Simulation summary

DFT-PBEsol run on cubic Ni3Al (trinickel aluminide) in Pm-3m, No. 221, randomly distributed O interstitials, concentration of 12.0 per 100 lattice sites, magnetic moments initialized parallel finished: d_min(O–O) = 2.47 Å, minimum O–Al nearest-neighbor distance = 1.84 Å, minimum O–Ni nearest-neighbor distance = 1.84 Å, d_min(Al–Al) = 3.17 Å, minimum Al–Ni nearest-neighbor distance = 2.24 Å, d_min(Ni–Ni) = 2.32 Å
ωB97M-V/SMD//B3LYP-D4 run on cleavage of the Si–O bond in the cluster model Si(NH2)3–OSiH3 of silicon oxynitride by HF2⁻ and NH4⁺ in water, associative route in 1 M pre-associated etchant with 3 extra explicit solvent waters (remark: this method missed its lab check; probably overstates the barrier, as another protonated group would leave first) finished: effective activation Gibbs energy at 25 °C (maximum rise above the lowest preceding minimum, reactants and off-path minima included) = 95.8 kJ mol⁻¹, log₁₀(k_TST/s⁻¹) per bond (25 °C, [preassociated etchant] = 1 M) = -4.0
DFT-r2SCAN run on oxygen vacancy with an added hydrogen atom near the interface of orthorhombic HfO2(100) deposited on amorphous SiO2, orthorhombic HfO2 side, distance to interface 1 = 0.3 Å (remark: one site in one model; the passivant doesn't stay bonded at the defect; its depth differs with its charge; the same calculation in HSE06 missed its lab check) finished: Et − EV (+3/+1, o-HfO2) = 2.58 eV
LAK on r²SCAN geometries run on a-InGaZnO (In:Ga:Zn = 2:1:1), O vacancy with one H 2.4 Å away (charge 0; as H on metal; the missing O was bonded to 1 In and 2 Ga; the metals nearest to the vacant site are In at 1.8 Å, In at 2.4 Å, Ga at 2.6 Å, Zn at 3.0 Å and Ga at 3.5 Å) (remark: not checked against measurements; a learned potential made the glass; this form is never the stable one in HSE06) finished: In, Ga and H hyperfine-induced ESR width (SD of the full spectrum about its centre) = 598.8 mT, standard deviation of the full EPR spectrum due to In, Ga and H hyperfine splittings excluding the largest-contributing nucleus = 5.9 mT, spin PR (fraction of the ~170-atom supercell) = 0.025